Computed values

According to one-shot HSE06 on r2SCAN+rVV10 orbitals and geometries, a free-standing (111) film of 8 cation layers cut from monoclinic (P21/c) Hf0.5Zr0.5O2 (Hf and Zr in alternate planes, with 4 H2O taken up on each face per 49 Å² cell) (remark: not checked against measurements; sensitive to the arrangement of H; the k-mesh can miss a band edge) has an IP (surface with the higher vacuum level) of 7.17 eV, a depth of the valence band maximum below the lower of the two surface vacuum levels of 7.03 eV, an electron affinity (E$_{vac}$ − E$_C$), higher-E$_{vac}$ face of 1.66 eV, an E$_{vac}$ − E$_{CBM}$ on the side where the vacuum level is lower of 1.53 eV and a calculated band gap (counting any surface states) of 5.50 eV.
According to PBE0-D3(BJ)//ωB97X-D3(BJ), the abstraction InCl$_3$(g) + SiH$_3$(g) → InCl$_2$(g) + SiH$_3$Cl(g) (remark: the same calculation in ωB97M-V missed its lab check on activation energies) has an enthalpy of activation at 298 K (doublet pathway, from separated reactants) of -38.2 kJ/mol.
At the r2SCAN+rVV10//rev-vdW-DF2 level, a (221)-oriented PtAl$_2$ surface (Fm$\bar{3}$m) (outer planes as cut: Al2/Pt/Al2/Pt at depths of 0.0/0.5/1.0/1.5 Å) (remark: not checked against measurements; the surface reconstructs far from this termination) shows a surface energy (at mid-range chemical potentials) of 1.51 J/m2.
According to transition-state theory with Eckart tunneling on PBE0-D3(BJ)//ωB97X-D3(BJ), the protonolysis reaction Rh(CH$_2$CHCH$_2$)$_3$(g) + HCl(g) → Rh(CH$_2$CHCH$_2$)$_2$Cl(g) + CH$_3$CHCH$_2$(g) (remark: the same calculation in ωB97M-V missed its lab check on rates) has a common logarithm of the high-pressure limiting rate coefficient in cm³ molecule⁻¹ s⁻¹ at 100 °C of -17.3, a common logarithm of the high-pressure limiting rate coefficient in cm³ molecule⁻¹ s⁻¹ at 200 °C of -16.5, a common logarithm of the high-pressure limiting rate coefficient in cm³ molecule⁻¹ s⁻¹ at 300 °C of -16.0 and a common logarithm of the high-pressure limiting rate coefficient in cm³ molecule⁻¹ s⁻¹ at 400 °C of -15.6.
At the scalar-relativistic Hartree-Fock level, a two-atom system of uncharged Ar and Ti in free space (ΔE = E$_{pair}$ − ΣE_atom, lowest electronic state identified) (remark: not checked against measurements) shows a pair interaction energy at an interatomic distance of 0.5 Å of 869.0 eV, a pair interaction energy at an interatomic distance of 0.6 Å of 525.3 eV, a pair interaction energy at an interatomic distance of 0.7 Å of 329.9 eV, a pair interaction energy at an interatomic distance of 0.8 Å of 204.2 eV, a pair interaction energy at an interatomic distance of 0.9 Å of 130.3 eV and a pair interaction energy at an interatomic distance of 1 Å of 88.12 eV.
At the ωB97M-V/SMD//B3LYP-D4 level, the reaction in which aqueous F⁻ cleaves the Si-Cl bond of SiCl$_3$-Cl (explicit solvation by 3 further H2O, 1 mol dm⁻³ etchant, by an associative mechanism) (remark: this method missed its lab check; rough, as its top isn't a saddle) shows a Gibbs free energy of activation ΔG‡ at 25 °C for the greatest climb from the reactants or any previously reached minimum of 39.5 kJ/mol and a log₁₀(k$_{TST}$/s⁻¹) per bond (25 °C, [etchant] = 1 M) of 5.9.
At the CCSD(T)//PBE0-D3(BJ) level, the gas-phase reaction Al(N(CH3)2)2(CH3) → Al(N(CH3)2)(CH3N)(CH3) + CH3 (remark: not checked against measurements) shows a molar reaction enthalpy at 298 K of 360.7 kJ/mol.
According to PBE0-D4//rev-vdW-DF2, solid Sn4(C5H2F6O4)2 (C5H2F6O4 has SMILES [O-]C([O-])(CC([O-])([O-])C(F)(F)F)C(F)(F)F) (molecular crystal, space group I41/a, 2 formula units per primitive cell) (remark: the same calculation in rev-vdW-DF2 missed its lab check on differences between like compounds) has a ΔE$_{sub}$ (static, no vibrations) of 138.5 kJ/mol, an enthalpy of sublimation at 298 K, estimated as the static sublimation energy minus 2RT of 133.6 kJ/mol and a static sublimation energy (D4 dispersion term only) of 145.6 kJ/mol.
According to ωB97M-V/SMD//B3LYP-D4, Si–N bond cleavage in Si(CH$_3$)$_3$-NHSiH$_3$ (a cluster model of SiCN) by H$_3$PO$_4$ in aqueous solution (1 M etchant, +3 explicit H2O, direct reaction, no adduct formed) (remark: this method missed its lab check; ωB97M-V's Si-N barriers are far below those from measured etch rates) has a ΔG‡ component at 25 °C from the electronic energy in vacuum of 7.8 kJ/mol, a continuum solvation contribution to ΔG‡ at 25 °C of -38.6 kJ/mol, a zero-point component ΔE$_{ZPE}$ of the Gibbs activation energy at 25 °C of 18.3 kJ/mol, a thermal enthalpy contribution to the Gibbs free energy of activation at 25 °C of -2.9 kJ/mol and an entropic barrier −TΔS‡ at 25 °C of 61.5 kJ/mol.
According to rev-vdW-DF2, CHCHO* → C$_2$H$_2$* + O* on Ru(10$\bar{1}$1) (remark: this method missed its lab check) has an activation energy (E$_a$) relative to the adsorbed reactant state of 0.54 eV.
At the rev-vdW-DF2 level, the reaction CCCCC* → CCC* + C2* on Si-terminated TaSi2(10-12) (remark: this method missed its lab check; the surface itself rearranges) shows an activation energy (E$_a$) relative to the adsorbed reactant state of 0.90 eV.
At the r2SCAN (VASP) level, Al on Si's site at the intrinsic stacking fault on (111) in SiC (F$\bar{4}$3m) (-1 charge state, referenced to the corresponding bulk site on the energetically favored side of the polar fault) (remark: not checked against measurements; uncertain by about 0.01 eV from the potential step across the fault) shows a segregation energy in a hexagonally stacked layer 0.3 Å from the fault centre towards the cation face of 0.040 eV, a relative energy of the site in a hexagonally stacked layer 2.2 Å from the fault centre towards the anion-terminated face of -0.029 eV, a site energy at 2.8 Å from the fault center toward the cation face (cubic stacking) of 0.178 eV, a relative energy of the site in a cubic-stacked layer 4.7 Å from the fault centre towards the anion-terminated face of -0.013 eV and a relative energy of the site in a cubic-stacked layer 12.3 Å from the fault centre towards the anion-terminated face of -0.001 eV.